First-principles data

[PBEsol] orthorhombic GeZr2SnO8 [No. 38], at the lattice parameters of HfZr2SnO8: nearest-neighbor distance averaged over all atoms = 1.993 angstrom, mean distance d_avg of the 4 nearest atoms from the Ge site = 1.926 angstrom
[PBEsol] In2GaAlP4 [R3m], on the lattice of In2GaAlAs4: nearest-neighbor distance averaged over all atoms = 2.504 angstrom, mean distance d_avg of the 4 nearest atoms from the P site = 2.550 angstrom
[PBEsol] rhombohedral Ba2CuO2Cl [No. 166], +2% (0001) biaxial strain, out-of-plane dimension fixed: nearest-neighbor distance averaged over all atoms = 2.314 angstrom, shortest Cl–neighbor distance in the first coordination shell = 3.337 angstrom, distance from chlorine to the furthest atom in its first coordination sphere = 3.337 angstrom
[r²SCAN+D3(BJ)] La2GeBr2 [R-3m], on the lattice of La2GeI2: nearest-neighbor distance averaged over all atoms = 3.101 angstrom, mean distance d_avg of the 3 nearest atoms from the Br site = 3.120 angstrom
[PBEsol] P2Se3, sheet, +2% uniaxial strain in its plane, at right angles to a shortest lattice vector, other dimensions held: nearest-neighbor distance averaged over all atoms = 2.291 angstrom, separation of the outermost nuclei along the surface normal = 2.760 angstrom, shortest P–neighbor distance in the first coordination shell = 2.282 angstrom, distance from phosphorus to the furthest atom in its first coordination sphere = 2.327 angstrom
[PBEsol] orthorhombic SnGeSi4 [No. 44], -2.25% (001) biaxial strain, out-of-plane dimension fixed: nearest-neighbor distance averaged over all atoms = 2.383 angstrom, shortest Sn–neighbor distance in the first coordination shell = 2.513 angstrom, distance from tin to the furthest atom in its first coordination sphere = 2.517 angstrom
[rev-vdW-DF2] graphite (C) [P63/mmc], -2.4% biaxial strain in the (0001) plane, other dimensions held: nearest-neighbor distance averaged over all atoms = 1.389 angstrom, shortest C–neighbor distance in the first coordination shell = 1.389 angstrom, distance from carbon to the furthest atom in its first coordination sphere = 1.389 angstrom
[PBE] ZnBi2Te4, 2D sheet: nearest-neighbor distance averaged over all atoms = 3.004 angstrom, separation of the outermost nuclei along the surface normal = 10.83 angstrom, unit-cell parameter a = 4.346 angstrom, mean distance d_avg of the 6 nearest atoms from the Zn site = 2.934 angstrom
[PBEsol] ScInAlN3 [Imm2], -1.5% uniaxial strain along [001], other dimensions held: nearest-neighbor distance averaged over all atoms = 2.114 angstrom, shortest Sc–neighbor distance in the first coordination shell = 2.131 angstrom, distance from scandium to the furthest atom in its first coordination sphere = 2.264 angstrom
[PBEsol] orthorhombic NbTi3Ge4 [No. 47], shear strain of +1.5% between the [100] and [001] directions: nearest-neighbor distance averaged over all atoms = 2.585 angstrom, shortest Ti–neighbor distance in the first coordination shell = 2.562 angstrom, distance from titanium to the furthest atom in its first coordination sphere = 3.003 angstrom
[rev-vdW-DF2] orthorhombic GeS [No. 63], at the lattice parameters of GeSe: nearest-neighbor distance averaged over all atoms = 2.363 angstrom, mean distance d_avg of the 5 nearest atoms from the S site = 2.755 angstrom
[PBE] SnGeS4, 2D sheet, +2% in-plane uniaxial strain perpendicular to the shortest lattice vector, other dimensions fixed: nearest-neighbor distance averaged over all atoms = 2.487 angstrom, separation of the outermost nuclei along the surface normal = 2.888 angstrom, shortest S–neighbor distance in the first coordination shell = 2.470 angstrom, distance from sulfur to the furthest atom in its first coordination sphere = 2.609 angstrom
[PBE] Ga2SSeTe, 2D sheet, at the lattice parameters of Sb2SSeTe: nearest-neighbor distance averaged over all atoms = 2.691 angstrom, separation of the outermost nuclei along the surface normal = 6.047 angstrom, mean distance between the Ga site and its first-shell neighbors = 2.756 angstrom
[PBE] L12 NbCo3 [Pm-3m], -3% biaxial strain in the (001) plane, other dimensions held: nearest-neighbor distance averaged over all atoms = 2.490 angstrom, shortest Co–neighbor distance in the first coordination shell = 2.490 angstrom, distance from cobalt to the furthest atom in its first coordination sphere = 2.528 angstrom
[PBEsol] MoS2, 2D sheet, both in-plane lattice constants changed by +1.6%: nearest-neighbor distance averaged over all atoms = 2.402 angstrom, separation of the outermost nuclei along the surface normal = 3.084 angstrom, shortest Mo–neighbor distance in the first coordination shell = 2.402 angstrom, distance from molybdenum to the furthest atom in its first coordination sphere = 2.402 angstrom
[r2SCAN] Ta3WSi2 [C2], +2.4% shear strain between [001] and [010]: nearest-neighbor distance averaged over all atoms = 2.563 angstrom, shortest W–neighbor distance in the first coordination shell = 2.537 angstrom, distance from tungsten to the furthest atom in its first coordination sphere = 3.309 angstrom
[PBE] Pt2Ni2SiGe3 [Pm], +3.6% uniaxial strain along [010], other dimensions held: nearest-neighbor distance averaged over all atoms = 2.438 angstrom, shortest Si–neighbor distance in the first coordination shell = 2.354 angstrom, distance from silicon to the furthest atom in its first coordination sphere = 3.012 angstrom
[PBEsol] Hf2Zr3N5 [C2/m], +4.5% shear strain between [001] and [010]: nearest-neighbor distance averaged over all atoms = 2.211 angstrom, shortest N–neighbor distance in the first coordination shell = 2.188 angstrom, distance from nitrogen to the furthest atom in its first coordination sphere = 2.341 angstrom
[PBE] W3SSe5, 2D sheet: nearest-neighbor distance averaged over all atoms = 2.503 angstrom, separation of the outermost nuclei along the surface normal = 3.422 angstrom, unit-cell parameter a = 3.298 angstrom, unit cell dimension b = 17.12 angstrom, mean distance d_avg of the 6 nearest atoms from the W site = 2.526 angstrom
[PBEsol] hexagonal BaFeO3 [No. 194], shear strain of +2.25% between the [1-100] and [11-20] directions: nearest-neighbor distance averaged over all atoms = 2.061 angstrom, shortest Ba–neighbor distance in the first coordination shell = 2.793 angstrom, distance from barium to the furthest atom in its first coordination sphere = 2.998 angstrom
[PBEsol] In2SeS, 2D sheet, both in-plane lattice constants changed by -1.5%: nearest-neighbor distance averaged over all atoms = 2.546 angstrom, separation of the outermost nuclei along the surface normal = 5.502 angstrom, shortest Se–neighbor distance in the first coordination shell = 2.614 angstrom, distance from selenium to the furthest atom in its first coordination sphere = 2.628 angstrom
[LDA] rhombohedral GaAlO3 [No. 155], at the lattice parameters of InAlO3: nearest-neighbor distance averaged over all atoms = 1.988 angstrom, mean distance d_avg of the 6 nearest atoms from the Ga site = 2.081 angstrom
[r2SCAN] rhombohedral Nb2CGe [No. 166], at the lattice parameters of Nb2CSi: nearest-neighbor distance averaged over all atoms = 2.323 angstrom, mean distance d_avg of the 6 nearest atoms from the Ge site = 2.752 angstrom
[PBEsol] cubic YAl3N4 [No. 221], at the lattice parameters of ScAl3N4: nearest-neighbor distance averaged over all atoms = 2.094 angstrom, mean distance d_avg of the 6 nearest atoms from the Y site = 2.094 angstrom